rhombohedral W5Ta2 in R-3m / EAM (force field) / average volume per atom 16 Å³/atom
monoclinic TiRbSe2 in C2/c / r²SCAN / average volume per atom 33 Å³/atom
SnGe3Se8 in C2 / GGA-PBEsol / average volume per atom 28 Å³/atom
rhombohedral Co4HgCu3S8 in R-3m / r²SCAN / average volume per atom 17 Å³/atom
monoclinic AlCu5Ni2Pt2 in C2 / GGA-PBEsol / average volume per atom 12 Å³/atom
BaIr4Ge6 in I-42m / GGA-PBEsol / average volume per atom 18 Å³/atom
spinel zinc gallium oxide in Fd-3m / MACE-MPA-0 (machine-learned potential) / average volume per atom 11 Å³/atom
zinc-blende GeC in F-43m / GGA-PBEsol / average volume per atom 12 Å³/atom